Calculations on Ge$_2$N$_4$Si [R3m] with PBE yield a low-frequency dielectric constant of 15.6.
With HSE06, we obtain for a F$_\text{O}$ center (site 2 of 2) in O$_3$SrTi [P4/mbm] (substituted fraction x = 1/18) (remark: doubtful) a total spin magnetic moment of the cell of 0.500 Bohr magnetons and a maximum spin magnetic moment on a single atom of 0.096 Bohr magnetons.
Calculations on the (11$\bar{2}$0) Co$_3$Ge$_2$ surface [P$\bar{6}$m2] (thickness t = 7.7 Å) with PBE yield a DOS within ~0.2 eV of E$_F$ of 1.023 states/eV per atom, a spin polarisation in the vicinity of the Fermi level of -33.72 % and a maximum spin magnetic moment on a single atom of 0.954 Bohr magnetons.
Calculations on the (001) cubic RuSe$_2$ surface (thickness t = 11.9 Å) with PBE yield a conduction band minimum below the vacuum level of 4.46 eV.
Calculations on BiYO2Te [I4mm] with LDA yield a calculated largest energy gap near the Fermi level of 0.938 eV and a calculated occupied-unoccupied gap of 0.938 eV.
With r2SCAN, we obtain for the (110) O$_2$Si surface [I$\bar{4}$] (thickness t = 18.8 Å) an E$_{vac}$ − E$_{VBM}$ of 8.43 eV. In the lab, O2Si (amorphous) shows an ionisation energy of 9.4 eV.
With r2SCAN, we obtain for HfMoN$_2$ [P$\bar{6}$m2] a DOS within ~0.4 eV of E$_F$ of 0.511 states/eV per atom.
Calculations on ordered AlTe$_{0.5}$Se$_{0.5}$ [P$\bar{6}$m2] with PBE+D3(BJ) yield a lattice constant a of 3.900 angstrom, a unit-cell parameter c of 16.66 angstrom, a ρ of 3.943 g/cm^3, an average nearest-neighbor distance of 2.547 angstrom and an average distance from Te to its 3 nearest neighbors of 2.634 angstrom.
With MACE-MPA-0 (machine-learned potential), we obtain for a neutral Ge interstitial in GeSi4 [Cm] (30-atom cell, Si-rich) a ΔE$_f$ of 3.36 eV.
With optB88-vdW, we obtain for the (100) surface of SrPd2Ge2 [I4/mmm] (6.6 Å film) a calculated electronic band gap of 0.00 eV. In the lab, bulk SrPd2Ge2 (ThCr2Si2 type, I4/mmm) shows a band gap of 0 eV (a metal, no gap).
Calculations on a two-dimensional (2D) nanosheet of MoSe$_2$ with SCAN yield an E$_{vac}$ − E$_{VBM}$ of 5.54 eV.
With r2SCAN+rVV10, we obtain for a sheet of In5GaTe2Se4 [Cm] (1 layer) a harmonic average of the effective mass of holes over crystal directions of 0.257 mₑ.
Calculations on the (101) Ni$_2$S$_2$Tl surface [I4/mmm] (thickness t = 3.6 Å) with r2SCAN yield a DOS within ~0.2 eV of E$_F$ of 0.619 states/eV per atom.
With PET-MAD-S 1.6 (machine-learned potential), we obtain for AgF$_6$PdRb$_2$ [I4/mmm] (remark: without LO-TO splitting) an ω$_{max}$(Γ) of 463 cm^-1.
Calculations on a neutral V$_\text{P}$ center (next to 3 Al and 1 In) in AlIn$_2$P$_3$ [P3m1] (24-atom supercell) with PBE (remark: doubtful: the moment doesn't fit the electron count, so bands are partly filled on this k-mesh) yield a total spin magnetic moment of the cell of 0.778 Bohr magnetons and a maximum spin magnetic moment on a single atom of 0.045 Bohr magnetons.
With r2SCAN, we obtain for the (110) ordered MnGa$_{0.5}$Al$_{0.5}$ surface [Pmmm] (thickness t = 8.7 Å) (remark: doubtful: it includes the strain energy of another functional's geometry) a surface formation energy of 1.37 J m-2.